DFT results

Compound, Case, Method, Minimum bond length from adsorbed-species chlorine to surface silicon [angstrom]
adsorbed Cl atom on the Si-terminated (111) surface of NiSi2 carrying 15.6 preadsorbed Si per nm², in-plane cell area 1.15 nm², rev-vdW-DF2, 2.11